First-principles data

formula, symmetry, system, method, remark, result
the reaction Ru(CH2CHCHCH2)(CO)3* → Ru(CH2CHCHCH)(CO)3* + H* on Ru(0001) precovered with 7.5 NH per nm², -, 1.59 nm² cell, harmonic transition-state theory on RPBE//rev-vdW-DF2, "a ligand is bound by another atom than usual; the layer has a lower arrangement that the search missed; may be too fast, as any rise to the separated fragments isn't counted; the reactant is unbound in this method, so this means little", log10 k_fwd (s⁻¹) at 200 °C 5.6; log10 k_fwd (s⁻¹) at 300 °C 6.8; log10 k_fwd (s⁻¹) at 400 °C 7.7
bilayer of GaSe-type GaInSe2 (Se-In-Ga-Se from the bottom) on ZrSe2 midway between AbC AbbA and AbC BccB stacking, -, "registry given bottom first, anions in caps, strained to a shared lattice constant a", rev-vdW-DF2, not checked against measurements; sensitive to the choice of valence shells, energy relative to AbC AbbA stacking 23.27 meV per unit cell; vertical separation between the closest atomic planes of neighboring layers 3.170 Å
"WF6 adsorbed on AlN(10-10), with one F on each top Al and one H on each top N", -, "coverage 1.08 per nm², intact", HSE06-D3//r2SCAN+rVV10, not checked against measurements, ΔE_ads (negative means binding) -0.51 eV
zinc-blende GaP, F-43m, "Si on Ga's site next to a vacancy of Ga, charge +1, spin 3/2, about Cs symmetry, nucleus: P with 4 Ga at 2.36 to 2.37 Å, 6.7 Å from the atom with the most spin, mean of 2 alike", PBEsol on HSE06 geometries, the ground state is unsure; not a gapped ground state in this method; the isotropic part lacks core polarization; in a test radical the isotropic part was over 25% off the all-electron value, ³¹P isotropic hyperfine interaction a_iso 11.5 MHz; dipolar ³¹P hyperfine coupling T (A∥ = A_iso + 2T) 5.59 MHz
the reaction iPr-dad* + O* → CH3CH(CH3)NCHCHNC(CH3)CH3* + OH* on Ni(111), -, "iPr-dad: 1,4-diisopropyl-1,4-diazabutadiene", rev-vdW-DF2, -, "dTS(C-H), breaking bond 1.38 Å; d(H–O) at the transition state for the incipient bond 1.22 Å; magnitude of the imaginary frequency at the transition state in the rigid-slab approximation 1418 cm⁻¹; transition-state net Bader charge of the adsorbate -1.21 e; zero-point vibrational energy correction to the forward reaction barrier -0.18 eV"
(0001)-oriented wurtzite Al0.67Sc0.33N sandwiched between bottom Mo(110) and top W(110) in short circuit, -, "8 cation planes thick, ordered alloy with zigzag chains of the rarer cation, bcc Mo and bcc W strained to fit the film, abrupt single-domain model, polarized toward the top interface, planes counted from the interface that the polarization points away from", r2SCAN+rVV10, not checked against measurements, electronic density of states D(EF) in cation layer 1 0.042 per eV per cation; electronic density of states D(EF) in cation layer 2 0.0044 per eV per cation; electronic density of states D(EF) in cation layer 3 0.00055 per eV per cation; electronic density of states D(EF) in cation layer 4 9.2e-05 per eV per cation; electronic density of states D(EF) in cation layer 5 0.00023 per eV per cation; electronic density of states D(EF) in cation layer 6 0.0011 per eV per cation
reaction Mo(CH2CHCH2)Cp(CO)2* → Mo(cyclo[CCHCHCHCH])(CH2CHCH2)(CO)2* + H* on Mo(321) precovered with 10.8 O per nm², -, surface cell area 1.67 nm², optB88-vdW//rev-vdW-DF2, "the same calculation in rev-vdW-DF2 missed its lab check on clean surfaces' barriers; the barrier may be far too high, as the path may not begin at the reactant's lowest pose; any barrier to entering the layer is left out", saddle-point energy with respect to the gaseous reactant 0.05 eV
clean Si0.5Ge0.5(100) with the p(2×2) buckled-dimer reconstruction, -, "recoil ejection of Ge from the surface, kick along the outward normal to Ge, 3 Ge-Ge and 1 Ge-Si bonds to the surface, 1.50 Å below the highest atom, 1.22 nm² cell at 0 K, one trajectory at 9.73 eV recoil", r2SCAN molecular dynamics, -, normal component of the Ge kinetic energy after 92.29 fs 2.75 eV; normal component of the Ge kinetic energy after 112.6 fs 1.91 eV; normal component of the Ge kinetic energy after 136.05 fs 1.29 eV; normal component of the Ge kinetic energy after 167.85 fs 0.87 eV; normal component of the Ge kinetic energy after 199.64 fs 0.72 eV
α-cristobalite SiO2(101) with 4.9 single silanols per nm², -, "surface O atom (bonded to Si, and to Hf of the adsorbate; 0.3 Å below the adsorbate-free surface's top heavy atom) beside the adsorbed product of the step O-HfCl3* + H → O-HfCl2* + HCl (earlier: HfCl4 binds at O-H and loses Cl as HCl), coverage 0.61 per nm²", r2SCAN+rVV10, the product may have lower forms, bonded O–Si distance 1.61 Å; O(surface)-Hf(adsorbate) bond distance 1.94 Å
gaseous Nb(CF3)Cl4, -, name: tetrachloro(trifluoromethyl)niobium, r2SCAN-D4//ωB97X-D3(BJ), not checked against measurements, vertical ionization potential 10.38 eV; adiabatic ionization energy 8.86 eV; electron affinity at the fixed neutral geometry 2.45 eV; AEA 3.01 eV; anion VDE 3.40 eV
second intermediate species formed when an aqueous NH2O⁻ ion breaks the silicon–germanium bond of the SiGe model compound SiH(OH)2-GeH3, -, "3 further explicit waters, etchant at 1 mol/L, associative path; at this point: with the bond broken and a new group on the center", ωB97M-V/SMD//B3LYP-D4, -, central Si atomic charge (IAO) 1.66 e; q_IAO(leaving Ge) -0.38 e
"(OH + H)/Ge(100)-(2×1) (one pair per dimer, all OH on one side of the row)", -, "C atom (in C11H24HfN3; bonded to 3 H and N; one of 6 alike) of reacted HfCp(NMe2)3 (turned into C11H24HfN3 (with H from the slab, on O)), 0.78 nm⁻² coverage", r2SCAN ΔSCF on r2SCAN+rVV10 geometries, not checked against measurements; other products may be lower, C 1s binding energy shift vs. C bound to 3 H and N in HfCp(NMe2)3 vapor -0.68 eV; initial-state C 1s binding-energy shift vs. C bound to 3 H and N in gas-phase CpHf(NMe2)3 0.46 eV; C 1s binding energy shift due to final-state effects (reference: C attached to 3 H and one N in an isolated CpHf(NMe2)3 molecule) -1.14 eV
GaAs, "F-43m, no. 216", "substitutional O on the As site at the Ga-core undissociated 60° dislocation, Burgers vector 1/2⟨110⟩, line along ⟨110⟩, glide plane (111), core structure: glide set, with a 5/7 ring and a single period, one defect per 16.0 Å of line", r²SCAN, "not checked against measurements; includes the potential of a charged line, which depends on the cell", "charge transition level ε(+1/-1) at the dislocation core, relative to the bulk VBM 0.19 eV"
substitutional ruthenium impurity at the Σ5 (310)[001] symmetric tilt grain boundary in face-centered cubic copper, -, "one Ru atom per 0.20 nm² of GB area, tension normal to the GB at 0 K, lateral lattice parameters fixed, 40-site bicrystal, minimum width 3.6 Å, GB spacing 12 Å", r²SCAN, not checked against measurements; too small to tell from the scatter between runs, gain in theoretical tensile strength over the clean boundary (negative if weakened) 6.7 %
V2N, "P-31m, no. 162", antimony-on-vanadium substitution, optB86b-vdW on r2SCAN geometries, not checked against measurements, "defect formation energy of dissolved Sb, chemical potentials fixed by bulk Sb and bulk V 4.96 eV"
gaseous SnCl3(NH2), -, name: amidotrichlorotin, binary-encounter-Bethe (BEB) theory on G0W0 levels//ωB97X-D3(BJ), not checked against measurements, electron-impact total ionization cross section (TICS) at 12 eV 0.0936 Å²; electron-impact total ionization cross section (TICS) at 15 eV 2.08 Å²; electron-impact total ionization cross section (TICS) at 20 eV 6.05 Å²; electron-impact total ionization cross section (TICS) at 30 eV 11.3 Å²; electron-impact total ionization cross section (TICS) at 50 eV 15.4 Å²; electron-impact total ionization cross section (TICS) at 70 eV 16.1 Å²
hafnon (HfSiO4), -, "germanium-on-hafnium substitution, charge +1, spin 1/2, about C1 symmetry, nucleus: Ge with 6 O at 1.89 to 2.01 Å, part of the defect, 2.91 Å from the atom with the most spin", PBEsol on HSE06 geometries, the isotropic part lacks core polarization, isotropic component of the germanium-73 hyperfine tensor -0.18 MHz; anisotropic ⁷³Ge hyperfine coupling constant b (A∥ = a + 2b) 0.02 MHz
oxidation by aqueous H2O2 plus HCl of the Si-Si back bond of Si(OH)F-Si on an edge of an H-capped Si10 cluster ((100) model), -, "nonconcerted oxidation, 3 additional explicit H₂O, 1 M preformed etchant complex", PBE0-D3(BJ)/SMD//B3LYP-D4, "this method missed its lab check; in ωB97M-V/SMD it lies below a neighboring minimum, so is no barrier from that side", "ΔG‡(TS1) relative to separated reactants (Si–O formation + 2 H transfers, 25 °C) 52.8 kJ mol⁻¹"
W replacing Sc at the coincidence interface between Al3Sc(111) and Ti(0001), -, "areal solute density 1/0.87 nm⁻², commensurate 1:4 surface cells, θ = 0°, ε(Ti) = -1.6%, -1.6%", r²SCAN, "not checked against measurements; an idealized interface, with no sites tried inside the Ti; the conductor would break within itself first", "free-surface segregation energy from a substitutional site in bulk Al3Sc, solute on the Ti fracture surface (negative if bound) 3.06 eV"
the aqueous cleavage of the Si-N bond of Si(NHSiH3)2(OH)-NHSiH3 (a cluster model of silicon nitride) by H2O2 (keeping its O-O bond), -, "3 further explicit waters, etchant at 1 mol/L, associative path", r2SCAN-D4/SMD//B3LYP-D4, this method missed its lab check; ωB97M-V's Si-N barriers are far below those from measured etch rates, "Gibbs free energy barrier at 25 °C (largest rise from the reactants or any preceding minimum) 83.0 kJ mol⁻¹; log10 k (Eyring, per bond, k in s⁻¹, 25 °C, 1 M etchant) -1.7"
MgO, Fm-3m, "Re on Mg's site, net spin 1 μB at charge +4 and 2 μB at charge +3", HISS, an unsure charge correction, ΔQ (+4/+3) 1.06 amu^½ Å; maximum atomic displacement between charge states +4 and +3 0.09 Å
gaseous TiBr4, -, name: titanium tetrabromide, binary-encounter-Bethe (BEB) theory on G0W0 levels//ωB97X-D3(BJ), not checked against measurements, Maxwellian electron-impact ionization rate coefficient at Te = 2 eV 5.6e-16 m³/s; Maxwellian electron-impact ionization rate coefficient at Te = 3 eV 5e-15 m³/s; Maxwellian electron-impact ionization rate coefficient at Te = 5 eV 3.3e-14 m³/s; Maxwellian electron-impact ionization rate coefficient at Te = 10 eV 1.6e-13 m³/s
polar o-phase (Pca21) Hf0.5Zr0.5O2 (111) layer between two grounded Ir (111) contacts, -, "6 cation planes thick, ordered alloy, fcc Ir strained to fit the film, abrupt single-domain model, polarization counted from cubic fluorite, with 1/2 O added for each outermost cation at its top interface, at the bottom electrode", PBEsol on r2SCAN+rVV10 geometries, the same calculation in r2SCAN+rVV10 missed its lab check; includes any change in the interface's bonding, Φn(P away from electrode) − Φn(P toward electrode) -0.10 eV
Au self-diffusion along the Σ5 (001) twist grain boundary in fcc Au, -, -, r²SCAN, this method missed its lab check, V_Au formation energy 0.40 eV
elementary step CHCCHCC* → CHCC* + CHC* over the Al/Ir termination of IrAl(110) after deposition of 15.6 Al atoms per nm², -, surface cell area 1.02 nm², RPBE//rev-vdW-DF2, "the surface itself rearranges; the barrier may be too high, as the path starts above the reactants' lowest state", "ETS − EIS, with the adsorbed reactant as initial state 1.58 eV"
pre-reactive complex for gas-phase ligand exchange between TaH2(CH3)Cl2 and AlH3 to form TaH3Cl2 and AlH2(CH3), -, spin singlet, ωB97X-D3(BJ), -, Ta–C distance (bond broken in the reaction) 2.14 Å; Ta-C Mayer bond order (bond broken by the reaction) 1.16; Al–H distance (bond broken in the reaction) 1.71 Å; Al-H Mayer bond order (bond broken by the reaction) 0.43; Ta–H distance (bond formed in the reaction) 1.89 Å; Mayer bond index of the Ta-H bond that the reaction creates 0.49
bare m-HfO2(001) surface, -, "surface Hf atom (bonded to 4 O and 3 H, and to B of the adsorbate; 0.8 Å below the adsorbate-free surface's top heavy atom) beside reacted B2H6 (split into BH2 (on Hf and O) and BH4 (on Hf)), 0.95 nm⁻² coverage", PBEsol ΔSCF on r2SCAN+rVV10 geometries, "its lab check passed, but had no case like this; the surface is metastable, as it has a lower form; other products may be lower; less sure for a transition metal in a compound", XPS chemical shift of Hf 4f7/2 from the substrate component -0.14 eV
"the aqueous conversion of [Cd(C5H7O2)(OH)(H2O)2] (distorted trigonal bipyramidal, singlet, ligand bound by 2 carbonyl O) to [Cd(C5H7O2)(OH)] (trigonal planar, singlet, ligand bound by 2 carbonyl O)", -, "balanced by liquid water; ligand, in any protonation state: acetylacetonate", ωB97M-V/SMD//B3LYP-D4 with no outer waters, not checked against measurements, standard free energy change ΔG° at 25 °C 15.4 kJ mol⁻¹
"magnesium and titanium co-doped AlN, hexagonal BN-like polymorph with planarity enforced, 16.7% and 16.7% of cation sites respectively", -, "epitaxial constraint: wurtzite-phase (0001), biaxial strain +1%, single quasirandom configuration, Al32Mg8Ti8N48", HSE06 on r2SCAN+rVV10 geometries, not checked against measurements, relative energy (wurtzite film = 0) 186.7 meV per formula unit
amorphous In-Ga-Zn oxide (In:Ga:Zn = 2:3:1), -, "O atom (bonded to 3 In; 3.19 Å from the defect) at an O vacancy holding one H (charge +1; as H on metal; the missing O was bonded to 2 In and 2 Ga; nearest metals Ga at 1.9 Å, Ga at 2.4 Å, In at 2.4 Å, In at 2.8 Å and In at 3.4 Å)", HSE06 on r2SCAN geometries, such values missed their lab check; a learned potential made the glass, C_Q(¹⁷O) 6.60 MHz
C, "Fd-3m, no. 227", "tungsten substitutional, N↑ − N↓ equivalent to 0 μB at q = -2 and 1 μB at q = -3", HSE06 + one-dimensional multiphonon theory, "an unsure charge correction; the repulsion is overstated; depends on where the coupling is taken; such values missed their lab check badly, and real capture can be far faster", "direct multiphonon-emission cross section for conduction-band electron capture at 300 K, q = -2 1.2e-23 cm²; direct multiphonon-emission cross section for conduction-band electron capture at 450 K, q = -2 1.8e-22 cm²; electron capture coefficient Cn at 300 K by direct multiphonon capture, initial charge state -2 2.1e-16 cm³/s; Ea of the electron capture cross section around 300 K, defect initially in charge state -2 0.19 eV"
"restructured form of amorphous InGaZnO4 with OH, subsequently with OH swapped for Br at 0.9/nm²", -, "recoil ejection of Br from the surface, 4.526 eV Br recoil perpendicular to and away from the surface, outermost site, 1 Br–In surface bond, cell area 1.16 nm², 0 K, one run", r2SCAN molecular dynamics, a learned potential made the glass, height gained by the bromine atom after 16.3 fs 0.53 Å; height gained by the bromine atom after 32.8 fs 1.02 Å; height gained by the bromine atom after 52.3 fs 1.53 Å; height gained by the bromine atom after 73.3 fs 2.02 Å; height gained by the bromine atom after 97.3 fs 2.52 Å; height gained by the bromine atom after 122.8 fs 3.01 Å